Simulation summary

- the reactant complex of the gas-phase ligand exchange Nb((CH3)3CN)(N(CH3)2)3 + Al(CH3)3 → Nb((CH3)3CN)(N(CH3)2)2(CH3) + Al(N(CH3)2)(CH3)2, singlet: ωB97X-D3(BJ) Nb–N separation for the bond that undergoes scission in the reaction 2.14 angstrom, Mayer bond order (MBO) of the Nb–N bond cleaved during the reaction 0.56, Al–C separation for the bond that undergoes scission in the reaction 1.99 angstrom, Mayer bond order (MBO) of the Al–C bond cleaved during the reaction 1.06, Nb-C internuclear distance for the bond formed in going from reactants to products 3.53 angstrom, Mayer bond order of the Nb–C bond formed in the reaction 0.06
- gaseous Nb(NMe2)⁺, quartet, cation of: (dimethylamido)niobium: ωB97X-D3(BJ) internuclear separation R(Nb–N) 1.873 angstrom
- reactant complex of the gas-phase protolysis Nb((CH3)3CN)(N(CH3)2)3 + HCOOH → Nb((CH3)3CN)(N(CH3)2)2(HCOO) + HN(CH3)2, singlet spin state: ωB97X-D3(BJ) Nb–N separation for the bond that undergoes scission in the reaction 2.08 angstrom, Mayer bond order (MBO) of the Nb–N bond cleaved during the reaction 0.63, H–O separation for the bond that undergoes scission in the reaction 1.05 angstrom, Mayer bond order (MBO) of the H–O bond cleaved during the reaction 0.78, Nb-O internuclear distance for the bond formed in going from reactants to products 3.89 angstrom, Mayer bond order of the Nb–O bond formed in the reaction 0.05
- gaseous Nb(NtBu)(OH), name: (tert-butylimido)(hydroxo)niobium: ωB97X-D3(BJ) (remark: a ground state's spin is unsure) internuclear separation R(Nb–N) 1.746 angstrom, internuclear separation R(Nb–O) 1.919 angstrom, angle N-Nb-O 122 °